Calculated properties

trigonal Hf1 S1 Se3 Sn1 [P3m1], +2% biaxial strain parallel to (0001) | r2SCAN+D3(BJ) | relative change in the (0001) interplanar spacing -1.254 %
hexagonal ordered MoSe$_{0.5}$Te$_{1.5}$ [P$\bar{6}$m2], -3% biaxial strain parallel to (0001) | rev-vdW-DF2 | relative change in the (0001) interplanar spacing 1.557 %